1. adsorbate-free Co(0001), N atom (bonded to N and C, and to 2 Co of the surface) of intact adsorbed benzotriazole, surface coverage 1.19 nm⁻²: PBEsol ΔSCF on r²SCAN+rVV10 geometries (remark: its lab check passed, but had no case like this) N 1s binding energy (referenced to the Fermi level, calibrated to one measured line) 399.66 eV
2. aqueous-phase ligand exchange [Au(C$_2$H$_4$O$_2$)(OH)(H$_2$O)$_2$]²⁺ + C$_2$H$_3$O$_2$⁻ → [Au(C$_2$H$_3$O$_2$)$_2$(H$_2$O)$_2$]⁺ + H$_2$O, ligand, in any protonation state: acetate: ωB97M-V/C-PCM//B3LYP-D4 with no outer waters (remark: the same calculation in ωB97M-V/SMD missed its lab check) base-10 logarithm of the binding constant K at 25 °C 28.0
3. aqueous-phase Ge–O hydrolysis of Ge(OH)$_3$-OSiH$_3$, a cluster mimicking the oxide on SiGe, with H$_3$O⁺ as the acid, 6 extra explicit H2O, [etchant] = 1 M, associative alternative to the lowest pathway found: ωB97M-V/C-PCM//B3LYP-D4 (remark: this method missed its lab check; probably too high, as the hydronium must stay beside the bond) Gibbs free energy of activation ΔG‡ at 25 °C for the greatest climb from the reactants or any previously reached minimum 50.4 kJ mol⁻¹
4. TiN in No. 225, phosphorus in an interstitial position, P on the N site with the host atom pushed off it, p(P2) = 1 bar, assuming no compound formation: PBEsol on rescaled r²SCAN geometries (remark: not checked against measurements; the small cell strains the interstitial, raising its energy) log10 of the equilibrium concentration of dissolved P in atoms per host atom at 100 °C -102.1, log10 of the equilibrium concentration of dissolved P in atoms per host atom at 400 °C -58.5, log10 of the equilibrium concentration of dissolved P in atoms per host atom at 800 °C -38.3
5. aqueous oxidation of the Ge-Ge bond of Ge(OGeH3)2(GeH3)-GeH3 (a cluster model of germanium under its native oxide) by HO2⁻, with 3 extra water molecules treated explicitly, 1 mol L⁻¹ etchant, oxidation via a multistep mechanism: ωB97M-V/C-PCM//B3LYP-D4 (remark: this method missed its lab check; ωB97M-V's barriers for Ge and SiGe are far above those from measured etch rates) Gibbs free energy of activation ΔG‡ at 25 °C for the greatest climb from the reactants or any previously reached minimum 58.5 kJ mol⁻¹, common logarithm of the transition-state theory (TST) rate per bond per second in 1 molar etchant at 25 °C 2.5
6. amorphous In-Zn oxide (In:Zn = 1:5), O atom (bonded to 1 In and 3 Zn; 2.99 Å from the defect) at an O vacancy (charge 0; the missing O was bonded to 1 In and 3 Zn; nearest metals Zn at 1.3 Å, Zn at 1.5 Å, Zn at 2.1 Å, In at 2.6 Å and In at 3.4 Å): DFT (r2SCAN) (remark: not checked against measurements; a learned potential made the glass; includes a lasting rearrangement of the glass; with the core hole its sign may differ) ΔE$_B$(O 1s, initial state) with respect to the pristine-film O average -0.10 eV, initial-state O 1s core-level shift (CLS) from the same atom's binding energy in the pristine structure -0.14 eV
7. tetragonal SrTiO3 in I4/mcm, Co on Ti's site, charge -1, spin 2, about C1 symmetry, nucleus: Ti with 6 O at 1.87 to 2.06 Å, 3.88 Å from the atom with the most spin: hybrid DFT (HSE06) (remark: not checked against measurements; the ground state is unsure; some of the distortion may be the host's own; the sign means little, as η is near 1) C$_Q$(⁴⁷Ti) -4.91 MHz, electric field gradient asymmetry parameter 0.95
8. bare β-Mo$_2$N-type tetragonal W$_2$N(001), ordered monolayer of the amine C8H19N (R-NH2 → RNH2*, R = octyl), packing density 5.46 molecules/nm², 1 per supercell: BEEF-vdW on rev-vdW-DF2 geometries (remark: not checked against measurements; the uncoated surface has a lower, rebuilt form) reaction energy per molecule relative to the uncoated surface and gas-phase molecules (negative = favorable) -1.32 eV
9. pristine surface of amorphous Al$_2$O$_3$, O atom (bonded to C) of intact adsorbed CO, surface coverage 0.90 nm⁻²: PBEsol ΔSCF on r²SCAN+rVV10 geometries (remark: one small patch, and a learned potential made the glass; less sure, as electrons probably drifted into a level that the hole pulls down) O 1s binding energy (referenced to the vacuum level of the adsorbate-free surface, calibrated to one measured line) 541.41 eV, O 1s binding energy shift relative to the substrate peak 4.52 eV
10. amorphous In-Ga-Zn-O (In:Ga:Zn = 2:1:3), O atom (bonded to 1 In and 3 Zn at 1.88 to 2.17 Å), defect-free, melt-quenched sample 4: DFT (r2SCAN) (remark: such values missed their lab check; a learned potential made the glass) oxygen-17 quadrupolar coupling C_Q -2.11 MHz, quadrupolar asymmetry parameter η$_Q$ 0.84
11. rock-salt SrO with 1 Ba for Sr in 16 formula units, stress-free, space group Im-3m, pseudocubic axes a ≤ b ≤ c: PBEsol on r²SCAN+rVV10 geometries (remark: not checked against measurements) avg. Sr Born effective charge (BEC, aa component) 2.45 e, site-averaged b-axis Born effective charge of strontium 2.45 e, mean Sr Born charge Z* parallel to the c axis 2.45 e, avg. Ba Born effective charge (BEC, aa component) 2.74 e, site-averaged b-axis Born effective charge of barium 2.74 e, mean Ba Born charge Z* parallel to the c axis 2.74 e
12. a-InGaZnO (In:Ga:Zn = 2:3:1) with one O atom replaced by N, O site, d(Ga–O) = 1.81, 1.87 Å and d(In–O) = 2.25 Å in the defect-free cell: hybrid DFT (HSE06) (remark: a learned potential made the glass; not checked against measurements, and a related check on crystals missed; one site in one model) trap level E$_t$ − E$_v$ (+1/-1) 1.58 eV
13. tetragonal rutile SnO$_2$, silicon incorporated on the tin sublattice, charge 0, D2h symmetry, local vibrational mode: the 3rd highest of 3, in a phonon gap: PBEsol at r²SCAN's lattice (remark: its lab check passed, but had no case like this; may lie within the host's longitudinal optical band) harmonic vibrational frequency 393 cm⁻¹
14. O-vacancy defect close to the Al$_2$O$_3$-on-InP(001) interface (InP termination: In), 0.1 Å into the amorphous Al2O3 from interface 1, the upper cation-terminated (001) face of InP against Al2O3, total charge +2, reaction: H in the O vacancy + H on a nearby anion → the vacancy + H2: HSE06 + transition-state theory with a kT/h prefactor (remark: one path at one site in one model; the reactants have a lower arrangement; not checked against measurements) log10 of the ZPE-corrected forward rate constant in s⁻¹ at 125 °C -16.1, log10 of the ZPE-corrected forward rate constant in s⁻¹ at 400 °C -4.0
15. SiO$_2$(101) (α-cristobalite, 4.9 single silanols/nm²), band of the O-H stretch of weakly hydrogen-bonded OH bonded to Si (one mode per cell) at the reacting site after the step O-HfCl3* + H2Se → O-HfCl2(SeH)* + HCl (earlier: HfCl4 binds at O-H and loses Cl as HCl), slab model with a cell area of 1.6 nm²: rev-vdW-DF2 (remark: the product may have lower forms) mean internuclear distance r of the bonds taking part in the stretch 0.992 angstrom
16. hydroxylated hexagonal La2O3(0001), with 10.0 OH per nm², C atom (in C2H5Al; bonded to 3 H and C) of the adsorbed product of the step O-H* + O-AlEt2* → (O)2AlEt* + C2H6 (earlier: AlEt3 monomer binds at O-H and loses Et as C2H6), coverage 0.83 per nm²: r²SCAN ΔSCF on r²SCAN+rVV10 geometries (remark: its lab check passed, but had no case like this; one of several forms of this termination; the surface is metastable, as it has a lower form; the product may have lower forms; a little less sure, as it converged slowly) C 1s binding energy (referenced to the vacuum level of the adsorbate-free surface, calibrated to one measured line) 288.61 eV
17. the gas-phase oxidative addition IrCl(CO)2 + CH3CH2I → Ir(C2H5)ClI(CO)2: transition-state theory with Eckart tunneling on PBE0-D3(BJ)//ωB97X-D3(BJ) (remark: the same calculation in ωB97M-V missed its lab check on rates; may be far slower at low pressure; backside and radical paths weren't searched) decadic logarithm of the reaction rate constant in cm³ per molecule per second at 100 °C in the high-pressure limit -16.1, decadic logarithm of the reaction rate constant in cm³ per molecule per second at 200 °C in the high-pressure limit -15.9, decadic logarithm of the reaction rate constant in cm³ per molecule per second at 300 °C in the high-pressure limit -15.8, decadic logarithm of the reaction rate constant in cm³ per molecule per second at 400 °C in the high-pressure limit -15.6
18. amorphous In-Ga-Zn-O (In:Ga:Zn = 10:1:1), In atom (neighbours O at 2.11, 2.17, 2.20 and 2.26 Å; H at 1.92 Å; nearest metal In at 3.16 Å; 1.92 Å from the defect) at interstitial H (charge -1; as H on metal; nearest metals In at 1.9 Å, In at 2.0 Å, Zn at 2.5 Å, In at 3.0 Å and In at 3.6 Å): HSE06 ΔSCF on r²SCAN geometries (remark: not checked against measurements; a learned potential made the glass; usually not the lowest form at this charge; without the cell's charged background, about 0.2 eV higher per unit of positive charge) In 3d XPS binding energy shift vs. the mean over In atoms in the defect-free film 0.27 eV
19. a single Pt adatom on Rh(111) under 3% of biaxial tension: transition-state theory on r²SCAN+rVV10 with PBEsol's prefactor (remark: not checked against measurements; the slab's magnetism may be an artefact; only a scale, as the barrier is under 3 kT) single-path hopping rate in the most favourable direction at 400 °C 9.3e+10 s⁻¹
20. bromine-doped cubic ZnS (space group F-43m), 6.25% S-site substitution, 1.6×10²¹ cm⁻³, periodically doped with neutral impurities, r2SCAN cell parameters from before doping, excluding SOC: TASK on r²SCAN geometries (remark: the same calculation in HSE06 missed its lab check; the Fermi level is uncertain; the sampled k-points may miss some valleys) Fermi level with the valence band maximum set to zero 4.658 eV, blue shift of the absorption edge 0.978 eV
21. (2×1)-reconstructed Si(100) surface with each dimer atom capped by one Cl, O atom (in C13H17HfO; bonded to C and Hf) of reacted Hf(MeCp)2Me(OMe) (split into C13H17ClHfO (with Cl from the slab, with no bond to the surface) and CH3 (on Si)), surface coverage 0.42 nm⁻²: HSE06 ΔSCF on r²SCAN+rVV10 geometries (remark: not checked against measurements; other products may be lower) core-level O 1s binding-energy shift (relative to O bonded to C and Hf in gaseous Hf(MeCp)2Me(OMe)) -0.42 eV
22. protolytic equilibrium [Hf(H$_3$SiO$_4$)$_2$(OH)$_2$(H$_2$O)$_2$] ⇌ [Hf(H$_3$SiO$_4$)$_2$(OH)$_3$(H$_2$O)]⁻ + H⁺ in aqueous medium, ligand, in any protonation state: silicate: r²SCAN-D4/SMD//B3LYP-D4 with no outer waters and a literature proton hydration energy (remark: the same calculation in ωB97M-V/SMD missed its lab check; the method's mean absolute error on like measurements is 4.0 log units) ionisation constant pKa at 25 °C 6.6
23. interstitial O in amorphous InGaZnO4 (cooled at 270 K/ps), at a site where it rests at charge 0 as a peroxide ion, with O bonded to Zn at 2.00 Å, In at 2.09 Å, and O bonded to In at 2.12 Å, Zn at 2.27 Å, Zn at 2.32 Å, Fermi level at the conduction band minimum, against ½O2: DFT (r2SCAN) (remark: a learned potential made the glass; not checked against measurements, and a related check on crystals missed; one site in one model; includes a lasting rearrangement of the glass) formation energy at charge -2 -1.59 eV
24. Cl loss from Si$_2$Cl$_6$* to give SiCl$_2$SiCl$_3$* and Cl* on the Si-terminated (10$\bar{1}$2) facet of TaSi$_2$ already carrying 15.7 F adatoms per nm², periodic surface cell of 1.53 square nanometres: RPBE//rev-vdW-DF2 (remark: the surface itself rearranges; the layer rearranges into a lower form than its reference; the layer has a lower arrangement that the search missed; the barrier may be far too high, as the path may not begin at the reactant's lowest pose; counts from the reactant's rearranged layer; the top may be too high, as its layer is in a higher form than the reactant's; the search may have missed a lower arrangement of the layer; may include a further rebuilding of the surface; no saddle was found on the path; the reactant is unbound in this method, so this means little) forward barrier on the proposed reaction coordinate, measured from the adsorbed reactant 2.69 eV
25. AlI* → Al* + I* on Al/Rh-terminated RhAl(110) with 7.9 P/nm² preadsorbed, periodic surface cell of 1.01 square nanometres: optB88-vdW//rev-vdW-DF2 (remark: the same calculation in rev-vdW-DF2 missed its lab check on clean surfaces' barriers; the layer has a lower arrangement that the search missed; the surface itself rearranges; counts from the reactant's rearranged layer; the search may have missed a lower arrangement of the layer) energy of the activated complex relative to the reactant in the gas phase -0.84 eV, E$_{TS}$(covered) − E$_{TS}$(clean), both relative to the gas phase 1.73 eV
26. the aqueous cleavage of the Si-Ge bond of SiH2(GeH3)-GeH3 (a cluster model of SiGe) by water, 6 further explicit waters, in pure water, associative path: PBE0-D3(BJ)/SMD//B3LYP-D4 (remark: this method missed its lab check; ωB97M-V's barriers for Ge and SiGe are far above those from measured etch rates) Gibbs free energy of activation ΔG‡ at 25 °C for the greatest climb from the reactants or any previously reached minimum 100.3 kJ mol⁻¹, log10 of the pseudo-first-order Eyring rate constant per bond in s⁻¹ at 25 °C in pure water -4.8
27. gas-phase reaction Ru(cyclo[CHCHCHCHN])(EtCp) + Si(NH2)4 → Ru(cyclo[CHCHCHCHN])(NH2) + Si(NH2)3(cyclo[C(CH2CH3)CHCHCHCH]), second reactant: a molecular model of an amino group; surface modeled: silicon nitride: r²SCAN-D4//ωB97X-D3(BJ) (remark: not checked against measurements) H(products) − H(reactants) at 298 K 347.9 kJ mol⁻¹
28. scission by aqueous HF$_2$⁻ of the Hf–N bond in a HfF$_3$-NHHf(OH)$_3$ cluster modeling the oxidized surface of hafnium nitride, pathway with the entering group first bound to the metal, at 1 M etchant with 3 more explicit waters: LC-ωPBE-D3(BJ)/SMD//B3LYP-D4 (remark: this method missed its lab check; the change with temperature is unreliable; the metal has fewer neighbors than in many solids, so may react far more easily than its film; the metal may hold too few waters; ωB97M-V's barriers on metals are below measured ones; forms with a further bridge, which can be much lower, were left out) common logarithm of the transition-state theory (TST) rate per bond per second in 1 molar etchant at 80 °C 2.2
29. reaction MoO(acac)2* → MoO(acac)* + acac* on Mo(111), acac: acetylacetonate: RPBE//rev-vdW-DF2 (remark: this method puts whole depositions too far uphill) ΔE$_{rxn}$ (species adsorbed separately) -0.54 eV
30. RuF5 + AlH2 → RuF4 + AlH2F reaction with all species adsorbed on Al/Ru-terminated RuAl(110): RPBE//rev-vdW-DF2 (remark: the saddle has no imaginary mode on a rigid slab; a lower minimum lies just before the saddle; the top lies below the separated reactants or products) activation energy relative to the separately adsorbed reactants -0.10 eV
31. gas-phase abstraction Co(Me-amd)2 + H → Co(CH3NC(CH3)NCH2)(Me-amd) + H2, Me-amd: N,N'-dimethylacetamidinate: transition-state theory with Eckart tunneling on PW6B95-D3(BJ)//ωB97X-D3(BJ) (remark: not checked against measurements; spin-contaminated; part of the path wasn't followed, so the barrier may be higher; overstated, as the saddle lies below the reactants) decadic logarithm of the reaction rate constant in cm³ per molecule per second at 100 °C in the high-pressure limit -9.2, decadic logarithm of the reaction rate constant in cm³ per molecule per second at 200 °C in the high-pressure limit -9.6, decadic logarithm of the reaction rate constant in cm³ per molecule per second at 300 °C in the high-pressure limit -9.9, decadic logarithm of the reaction rate constant in cm³ per molecule per second at 400 °C in the high-pressure limit -10.2
32. 2H-AlN, hafnium incorporated on the aluminum sublattice paired with magnesium incorporated on the aluminum sublattice, charge -1, spin 1/2, about Cs symmetry, nucleus: N with 4 Al at 1.87 to 1.90 Å, 3.55 Å from the atom with the most spin: hybrid DFT (HSE06) ¹⁴N HFC principal value A$_{ii}$ (lowest in magnitude) 24.0 MHz, intermediate-magnitude principal value of the ¹⁴N hyperfine tensor 24.1 MHz, A(¹⁴N) principal value (largest in magnitude) 28.7 MHz, core-polarization correction to the ¹⁴N Fermi-contact hyperfine coupling -0.96 MHz